Calculated properties

crystal & space group & case & method & remark & result \\
\hline
PtNiO2 & - & (11-20) film, about 7 Å thick (on the ordered crystal's own axes), with Cr for the outermost Ni & PBEsol & - & mean distance to the nearest neighbour 1.899 Å; height between the outermost atoms 5.731 Å; distance from a replaced site to the nearest atom of the rest of the film 1.851 Å \\
tetragonal ordered Hf$_{0.5}$Ti$_{1.5}$Mn & P4/mmm, tetragonal & (1 0 1) surface, 8.6 Å slab & r2SCAN & doubtful & mean distance to the nearest neighbour 2.580 Å; distance between the film's outermost nuclei 8.080 Å; shortest distance between two atoms 2.397 Å \\
monoclinic Ca$_2$Pd$_2$In$_3$ & C2/m, monoclinic & (0 0 1) surface, 13.6 Å slab & r2SCAN & - & mean distance to the nearest neighbour 2.807 Å; distance between the film's outermost nuclei 12.60 Å; shortest distance between two atoms 2.727 Å \\
tetragonal Nb$_4$VGa$_3$ & I4/mcm, tetragonal & (1 0 1) surface, 11.1 Å slab & r2SCAN & - & mean distance to the nearest neighbour 2.607 Å; distance between the film's outermost nuclei 9.929 Å; shortest distance between two atoms 2.326 Å \\
cubic TiVCrMn & F$\bar{4}$3m, cubic & (1 1 0) surface, 4.1 Å slab & r2SCAN & - & mean distance to the nearest neighbour 2.324 Å; distance between the film's outermost nuclei 2.451 Å; shortest distance between two atoms 2.257 Å \\
Fe2PtAu & P4/mmm & (110) surface, 3.8 Å film & PBEsol & - & mean distance to the nearest neighbour 2.545 Å; distance between the film's outermost nuclei 2.038 Å; shortest distance between two atoms 2.497 Å \\
monoclinic SrInClBr$_2$ & P2$_1$/m, monoclinic & (0 1 0) surface, 7.1 Å slab & HSE06 & - & mean distance to the nearest neighbour 2.948 Å; distance between the film's outermost nuclei 6.223 Å; shortest distance between two atoms 2.854 Å \\
monoclinic TlCuTiTe$_3$ & P2$_1$/m, monoclinic & (0 1 0) surface, 3.9 Å slab & r2SCAN & - & mean distance to the nearest neighbour 2.683 Å; distance between the film's outermost nuclei 3.210 Å; shortest distance between two atoms 2.454 Å \\
Y$_3$Ag$_8$ & - & (001)-cut slab, parent-cubic {210} orientation, thickness of about 11 Å, with replacement of the outermost silver by lithium & PBEsol & - & mean distance to the nearest neighbour 2.895 Å; height between the outermost atoms 9.977 Å; distance from a replaced site to the nearest atom of the rest of the film 2.919 Å \\
Sc2Ti2Sn2N & I4/mmm & (001) surface, 7.4 Å film & r2SCAN & - & mean distance to the nearest neighbour 2.372 Å; distance between the film's outermost nuclei 4.440 Å; shortest distance between two atoms 2.087 Å \\
tetragonal AgAl & P4/nmm, tetragonal & (1 0 0) surface, 5.7 Å slab & r2SCAN & - & mean distance to the nearest neighbour 2.730 Å; distance between the film's outermost nuclei 4.233 Å; shortest distance between two atoms 2.656 Å \\
HgInPSe & R3m & (11-20) surface, 10.5 Å film & HSE06 & - & mean distance to the nearest neighbour 2.528 Å; distance between the film's outermost nuclei 8.942 Å; shortest distance between two atoms 2.449 Å \\